DFT results

formula	space group	system	functional	remark	result	lab value
In₈N₃As₅	I4̄m2	neutral point defect V_N (site 1 of 2), 32-atom cell, from the pure elements	r2SCAN	-	formation energy 0.49 eV	-
Sc₂Au₃In	P3̄m1	neutral point defect Sc_In, 36-atom cell	r2SCAN	-	density of states within about 0.4 eV of the Fermi level 0.501 states/eV per atom	-
YZrCu₄Si₄	P4/mmm	-	r2SCAN	-	density of states within about 0.4 eV of the Fermi level 0.207 states/eV per atom; shear modulus (Hill average) 80.59 GPa; Young's modulus (Hill average) 202.5 GPa; elastic constant C11 235.1 GPa; elastic constant C12 65.39 GPa; elastic constant C13 103.5 GPa	-
orthorhombic barium disilicide	-	point defect Mg_Si (site 2 of 3), 1 in 16	HSE06	-	calculated widest gap near the Fermi level 0.813 eV; calculated gap between filled and empty levels 0.813 eV	undoped BaSi2 (orthorhombic, BaSi2 type, Pnma): band gap = 1.3 eV (300 K, indirect; one of two listed values)
TiPd₂Zn₃(110)	P4mm	9.0 Å film	PBEsol+DMFT	-	largest lasting moment of a d shell in the paramagnet 0.903 μB; largest instantaneous moment of a d shell 1.887 μB; mass enhancement of the quasiparticles 1.454	-
Fe₂Pt₃	Fdd2	-	LDA	doubtful: it includes the strain energy of another functional's geometry	formation energy -0.04 eV/atom	-
BaSr₂Al₂SnO₉	P3̄m1	-	r2SCAN	-	density 5.760 g/cm³; mean distance to the nearest neighbour 2.093 Å; lattice constant a 5.547 Å; lattice constant c 6.807 Å; mean distance from Sr to its 12 nearest neighbours 2.771 Å; mean distance from Ba to its 12 nearest neighbours 2.786 Å	-
Y₅SnS₄(100)	I4/m	13.3 Å film	HSE06	doubtful	density of states within about 0.2 eV of the Fermi level 0.404 states/eV per atom	-
Ca₃Pt₃Cu	Cmcm	-	r2SCAN	-	lattice constant a 4.235 Å; lattice constant b 10.22 Å; lattice constant c 13.79 Å	-
Ta2Ge	I4/mcm	neutral Ge vacancy, 24-atom cell, Ta-rich	PET-OMat-S (machine-learned potential)	-	formation energy 1.23 eV	-
GaB₂P₃(100)	Imm2	5.1 Å film	HSE06	-	mean distance to the nearest neighbour 2.006 Å; distance between the film's outermost nuclei 3.992 Å; shortest distance between two atoms 1.919 Å	-
NaCrSe2	R3m	Cl substituting for Se (site 2 of 2), 1 in 14	TASK	-	calculated widest gap near the Fermi level 0.806 eV; calculated gap between filled and empty levels 0.000 eV	-
Nb₅IrRh₄(110)	P4/mmm	8.0 Å film	GAM	-	density of states within about 0.2 eV of the Fermi level 1.080 states/eV per atom	-
AgAlO2	I-42d	(110) surface, 10.5 Å film	HISS	-	calculated smallest direct gap 3.357 eV	-
In₃Ga₃PSb₅	Pmm2	neutral point defect Ga_Sb (site 2 of 3), 24-atom cell, from the pure elements	PBEsol	-	formation energy 1.13 eV	-
Y₃GaSi₃	Imm2	-	PET-MAD-S 1.6 (machine-learned potential)	-	volume 21.1 Å³/atom	-
BaMgAu₂Zn₂(101̄0)	P3̄m1	15.6 Å film	r2SCAN	-	density of states within about 0.2 eV of the Fermi level 0.450 states/eV per atom	-
Li2O	Fm-3m	Mo substituting for Li, 1 in 32	LDA	-	net spin moment of the cell 5 μB; largest spin moment on one atom 3.064 μB	-
Mn₂CoBi₃S₆	C2/m	-	PBEsol+DMFT	-	largest lasting moment of a d shell in the paramagnet 2.485 μB; largest instantaneous moment of a d shell 2.850 μB	-
calcium titanate(101̄1)	R3̄	4.4 Å film	LDA	-	electron affinity 1.70 eV	-
Ru₃CuAl₄	P4/mmm	-	r2SCAN+rVV10	-	formation energy -0.66 eV/atom	-
ordered Ga₀.₇₅Al₀.₂₅Se₀.₆₂₅S₀.₃₇₅	P3m1	neutral point defect V_Se (site 4 of 5), 48-atom cell, from the pure elements	LDA	doubtful: it includes the strain energy of another functional's geometry	formation energy 2.77 eV	-
K2AgAs	Cmcm	Mn substituting for Ag, 12.5% Mn	HSE06	-	calculated gap between filled and empty levels 0.706 eV; net spin moment of the cell 4 μB; largest spin moment on one atom 4.019 μB	-
CoPt2Pd	P4/mmm	(110) surface, 7.6 Å film	PBEsol	-	net magnetic moment 0.73 μB/atom	-